Simulation summary

Zn47Cr15Zr2N64 (Cm, #8) was studied in HSE, where its computed bandgap equals 2.01 eV.